DFT results

formula & symmetry & system & method & remark & result \\
\hline
ZrPd$_{5}$Ag$_{2}$(100) surface & I4/mmm & 10.1 Å thick & HSE06 & - & work function 4.4 eV \\
Ti$_{4}$Cr$_{2}$C$_{3}$N$_{3}$ & P3m1 & neutral Cr-on-Ti antisite defect (site 4 of 4), supercell size: 48 atoms & HSE03 & - & total magnetic moment per cell 23.86 Bohr magnetons; largest local spin magnetic moment μ$_{spin}$ 2.621 Bohr magnetons \\
Co$_{5}$Ni$_{3}$ & Cmmm & - & N12 & - & N(E) within ~0.4 eV of E$_{F}$ 1.193 states/eV per atom; spin polarization near E$_{F}$ -67.97 %; largest local spin magnetic moment μ$_{spin}$ 1.611 Bohr magnetons \\
Ir$_{3}$Rh & - & (111)-oriented film, ca. 9 Å thick, outermost rhodium exchanged for cobalt & HSE06 & doubtful & net spin moment 0.3 μB/atom \\